Computed values

| Formula | Symmetry | Functional | Result |
|---|---|---|---|
| Cs2PtP2 | Cmcm | r²SCAN | formation energy -0.69 eV per atom |
| SrEuTi<sub>2</sub>O<sub>6</sub> | Cmmm | r²SCAN | volume 11.9 Å³ per atom |